Calculations on LaYAlGe in Amm2 with r2SCAN yield a number of electrons in occupied 5d states per La atom of 2.3, a normalized first moment of the occupied La 5d projected density of states about EF of -1.65 eV, a number of electrons in occupied 4f states per La atom of 0.1, a normalized first moment of the occupied La 4f projected density of states about EF of -1.41 eV, a number of electrons in occupied 4d states per Y atom of 1.9 and a normalized first moment of the occupied Y 4d projected density of states about EF of -1.74 eV. Calculations on trigonal K₃LiZn₂H₈ in P3̄m1 with r2SCAN yield a number of electrons in occupied 3p states per K atom of 6.0, a band center ε_3p − E_VBM of occupied K states of -12.59 eV, a number of electrons in occupied 3d states per Zn atom of 10, a band center ε_3d − E_VBM of occupied Zn states of -5.12 eV, a number of electrons in occupied 1s states per H atom of 1.6 and a band center ε_1s − E_VBM of occupied H states of -1.58 eV.